DFT results

DFT-r2SCAN run on B2 ScAg [No. 221], pressurized to 10 GPa finished: e-ph coupling constant = 0.368, 300 K electron mean free path = 5.682 nm
PET-MAD-S 1.6 (machine-learned potential) run on CuAu-ordered Ga0.5Al0.5N, under biaxial strain of +0.5% in the (001) plane finished: volume = 11 Å^3/atom